crystal & symmetry & case & functional & remark & result \\
\hline
Na2LiAg3C6 & R32 & uniaxial strain ∥ [11-20]: +1.5% & hybrid DFT (HSE06) & - & calculated band gap 3.06 eV \\
MgZr3N & Pmmm & (100) in-plane biaxial strain of -2.4% & HISS & - & density of states within about 0.2 eV of the Fermi level 0.327 states/eV per atom; energy relative to the unstrained cell 18.90 meV/atom; mean in-plane stress, positive in tension -6.968 GPa \\
Rb2NaAsF6 & Fm-3m & - & DFT-PBEsol & - & energy of formation -2.54 eV/atom \\
LaPd5Sn2 & I4/mmm & - & DFT-PBEsol & doubtful: the cell and its end members may not have kept one structure & energy of mixing from Pd3Sn and La3Sn in the Pm-3m structure -22.44 meV/atom \\
Mg2Y & I4/mmm & - & DFT (LDA) & - & bulk modulus 43 GPa \\
PdAu2 & C2/m & - & hybrid DFT (HSE06) & - & calculated band gap 0.00 eV \\
CoNi3Al2 & P2/m & - & hybrid DFT (HSE06) & - & net moment 0.56 μB/atom \\
TiPtS2Se2 & P-3m1 & at a pressure of 6 GPa & GFN1-xTB (tight binding) & doubtful: it relaxed to a cell whose proportions differ from the given one's by over 8%; without LO-TO splitting & top optical phonon 328 cm-1 \\
Ga4BAs5 & I-4m2 & uniaxial strain ∥ [100]: +2% & DFT-PBEsol & without LO-TO splitting & top optical phonon 559 cm-1 \\
Al2Ga2TiO8 & C2/m & - & hybrid DFT (HSE06) & - & calculated band gap 4.40 eV \\
Na6O2S & P-31m & - & DFT-PBEsol & doubtful & static permittivity 7.7 \\
LuIrSi3 & I4mm & - & DFT-PBEsol & - & lowest optical phonon at the zone centre (negative if imaginary) 81.33 cm⁻¹ \\
BaPb2MgO & P4/mmm & - & DFT (r2SCAN) & - & calculated band gap 0.00 eV \\
ScVO4 & P2/c & uniaxial strain ∥ [010]: -2.4% & r²SCAN+D3(BJ)-ATM & - & energy relative to the unstrained cell 2.679 meV/atom; uniaxial stress, positive in tension -3.678 GPa \\
SnSi5C6 & P3m1 & - & TASK & - & calculated band gap 1.41 eV \\
CuTe2 & Pnnm & - & hybrid DFT (HSE06) & - & volume 25.1 Å³/atom \\
Cd5Zn & P-6m2 & - & mBEEF & doubtful: it relaxed to a cell whose proportions differ from the given one's by over 8% & volume 21.5 Å³/atom \\
AlTeS & Cmcm & at a pressure of 4.5 GPa & hybrid DFT (HSE06) & - & lowest optical phonon at the zone centre (negative if imaginary) -195.0 cm⁻¹ \\
Ag3SbSe3 & R3c & - & DFT (r2SCAN) & - & mean electron mass 0.40 m_e \\
Sr2YFeO6 & Fm-3m & - & HSEsol & not the ground state & shear modulus (Hill average) 76.79 GPa; Young's modulus (Hill average) 199.4 GPa; elastic constant C11 329.4 GPa; elastic constant C12 82.30 GPa; elastic constant C44 55.28 GPa; largest spin moment on one atom 2.683 μB \\
3R-MoS2 & R3m & uniaxial strain ∥ [11-20]: +1.5% & B3LYP & - & calculated smallest direct gap 2.577 eV \\
HfMnAu4 & P4/mmm & - & HSE12s & - & bulk modulus 137 GPa \\
SrZrTeO6 & P312 & - & DFT-PBEsol & - & hole mass (harmonic mean over directions) 5.527 m_e; shear modulus (Hill average) 41.75 GPa; Young's modulus (Hill average) 108.7 GPa; elastic constant C11 207.8 GPa; elastic constant C12 108.5 GPa \\
ZrSn2S6 & R-3 & - & r²SCAN+D3(BJ) & - & mean electron mass 0.52 m_e \\
GaBr2Cl & P1 & - & HLE17 & - & calculated smallest direct gap 3.300 eV \\
TiVTa6 & P4/mmm & - & DFT-PBEsol & - & lowest optical phonon at the zone centre (negative if imaginary) 77.10 cm⁻¹; resistivity from phonons at 300 K (in the basal plane) 27.61 μΩ cm; resistivity from phonons at 300 K (along c) 29.44 μΩ cm; electron-phonon coupling constant λ 1.335; electrons' mean free path at 300 K 1.808 nm \\
chalcopyrite CdSnAs2 & I-42d & (100) in-plane biaxial strain of -0.5% & PET-OMat-S (machine-learned potential) & - & lowest optical phonon at the zone centre (negative if imaginary) 31.84 cm⁻¹ \\
LaCuSe2 & Pmma & in the LaCuS2 lattice & DFT-PBEsol & - & density of states within about 0.2 eV of the Fermi level 0.156 states/eV per atom \\
TiVGe & P4/nmm & applied [001]–[110] shear of +2.4% & hybrid DFT (HSE06) & - & calculated band gap 0.00 eV \\
Sr3ZnAl3Si2 & P-62m & - & MACE-MPA-0 (machine-learned potential) & - & elastic constant C44 35.94 GPa; Poisson's ratio (Hill average) 0.264; longitudinal speed of sound in a polycrystal 4.798 km/s; transverse speed of sound in a polycrystal 2.719 km/s; elastic Debye temperature 316.8 K \\
Rb2ScInBr6 & R-3 & - & DFT (r2SCAN) & - & highest zone-centre vibration of the computed cell 221.5 cm⁻¹ \\
ZrRhPt & P63/mmc & in the TiRhPt lattice & HSE12s & - & density of states within about 0.2 eV of the Fermi level 0.408 states/eV per atom \\